Computed values

According to DFT-PBE, Ca₃Pr₆Cu₂Bi₉ intermetallic [P3̄] (remark: 4f moments left out) has a net magnetic moment μ of 0.00 Bohr magnetons per atom.
At the DFT-r2SCAN level, AcMnGe (actinium manganese germanide) [I4₁md] shows a net magnetic moment μ of 0.00 Bohr magnetons per atom.